DFT results

crystal  space group  system  method  remark  defect formation energy [eV]
Mg2N4SrW  Pmn21  neutral vacant Mg site, 32 atoms per supercell, pure elements as reference  hybrid DFT (HSE06)  doubtful: it includes the strain energy of another functional's geometry  6.51
In6NP5  P3m1  neutral N-on-In antisite (site 1 of 6), 36-atom cell, from the pure elements  r2SCAN+D4  -  4.43
Se2Te3Y6  C2/m  neutral vacant Se site, 33 atoms per supercell, pure elements as reference  PET-OMat-S (machine-learned potential)  -  4.19
CSe5Y6  C2/m  neutral Se self-interstitial, 36 atoms per supercell, pure elements as reference  PET-OMat-S (machine-learned potential)  -  1.35
AgAu2Pd5  Pbam  neutral vacant Au site, 32 atoms per supercell, pure elements as reference  optB88-vdW  doubtful: it includes the strain energy of another functional's geometry  1.39
Cd3S2Te3Zn2  Cm  neutral S antisite on the Te site (next to 4 Cd), 30 atoms per supercell, pure elements as reference  DFT-LDA  doubtful: it includes the strain energy of another functional's geometry  -0.75
Pr3Tl  Pm-3m  neutral vacant Tl site, Tl-rich environment, 32 atoms per supercell  DFT (PBEsol)  -  2.74
Sc2InAl2N5  Imm2  neutral In-on-Sc antisite (site 2 of 2), 50-atom cell, from the pure elements  DFT (PBEsol)  -  4.94